Calculated properties

With HSE06 at r2SCAN's lattice, we obtain for a Mg–Si defect pair (MgSi–SiN) in β-silicon nitride (defect charge -1, C1 point symmetry) (remark: the structure may be metastable in r2SCAN) an average distance between the defect Mg atom and 3 neighboring N atoms of 1.929 Å.